First-principles data

Formula	Symmetry	Case	Theory	Remark	Result	experimental value
O-form P2O5	-	-	r2SCAN meta-GGA	-	formation energy -2.11 eV/atom	formation enthalpy -3096 kJ/mol for P4O10 (orthorhombic, 298 K)
Ga2Al2As3Sb	C2, no. 5	under biaxial strain of -1% in the (001) plane	HISS	-	volume 23.7 Å³/atom	-
Ti3ZnCo2	P4/mmm, no. 123	-	DFT (PBEsol)	-	bulk modulus 166 GPa	-
LaLuCu2O2Te2	P4mm, no. 99	fixed LaLuCu2O2Se2 cell	DFT (PBEsol)	-	theoretical band gap 0.93 eV	-
bcc Ba	-	under biaxial strain of +1.5% in the (001) plane	DFT-LDA	-	density of states within about 0.2 eV of the Fermi level 1.260 states/eV per atom; mean Fermi velocity 3.982 10⁵ m/s; energy relative to the unstrained cell 1.056 meV/atom; mean in-plane stress, positive in tension 0.194 GPa	-
Li2MgGeSe2S2	C2, no. 5	-	GAM	doubtful: it includes the strain energy of another functional's geometry	formation energy -0.79 eV/atom	-
Pb4S3O5	P1, no. 1	-	GAM	doubtful: it includes the strain energy of another functional's geometry	energy of mixing from PbO2 and PbS2 in the Pbcn structure 271.1 meV/atom	-
4H-ZnS	P6_3mc, no. 186	uniaxial [11-20] strain of -2.4%	vdW-DF3-opt2	-	energy relative to the unstrained cell 3.737 meV/atom; uniaxial stress, positive in tension -2.252 GPa	-